With r²SCAN, we obtain for AlN (wurtzite), Mg content 16.7% and Ta content 8.33% of cation sites ((0001) film, in-plane biaxial strain -2%, a single quasi-random Al36Mg8Ta4N48 configuration) (remark: the same calculation in r2SCAN+rVV10 missed its lab check) a squared thickness-mode coupling factor k_t² of 5.4 %.
Calculations on wurtzite Al0.75Sc0.25N with Zn on 2.08% of the cation sites and Hf on 2.08% of the cation sites (stress-free, one quasi-random Al34Sc12HfZnN48 cell) with GGA-PBEsol (remark: the same calculation in r2SCAN+rVV10 missed its lab check) yield a squared thickness-mode coupling factor k_t² of 17.7 %.